WNi₃MgZn (space group I4/mmm, #139) was studied in r²SCAN, where its energy of formation equals -0.09 eV/atom. W₂Nb₂CN (space group P3m1, #156) was studied in PET-MAD-S 1.6 (machine-learned potential), where its energy of formation equals -0.38 eV/atom. Within vdW-DF-cx, VPdSi (space group P6₃/mmc, #194) (remark: doubtful: it includes the strain energy of another functional's geometry) is found to have an energy of formation of -0.40 eV/atom. LaHfAu2Ga2 (space group P-6m2) was studied in SCAN+rVV10, where its energy of formation equals -0.90 eV/atom.